First-principles data

Formula  Symmetry  Functional  Energy of formation [eV per atom]
orthorhombic AuAg2Cl3  #63  DFT-PBEsol  -0.28